Calculated properties

r2SCAN run on NaScGeS4 [Pnma], gap: G0W0, wavelength: 589, thickness: 500 finished: theoretical Kane energy at the minimum direct band gap = 0.00 eV